First-principles data

At the GAM level, the manganese iridium copper germanide MnIr4CuGe2 in P4/mmm (remark: not the ground state) shows an average DOS within approximately ±0.4 eV of the Fermi level of 0.321 states/eV per atom and a largest local magnetic moment (spin contribution) of 3.851 Bohr magnetons.
At the DFT-PBEsol level, ordered Sc2In0.5Al0.25Ga0.25 in Imm2 ((100) plane strained biaxially by +1.5%) shows an average DOS within approximately ±0.4 eV of the Fermi level of 1.161 states/eV per atom, an E_strained − E_unstrained of 3.871 meV/atom and a mean in-plane stress σ_∥ (positive = tensile) of 1.837 GPa.
According to SCAN, CoPt3Al12 intermetallic in P4/mmm has an average DOS within approximately ±0.4 eV of the Fermi level of 0.387 states/eV per atom.
According to DFT (LDA), Ga3B2SbN3As3 in P31m (P = 1.5 GPa) has an average DOS within approximately ±0.4 eV of the Fermi level of 0.211 states/eV per atom.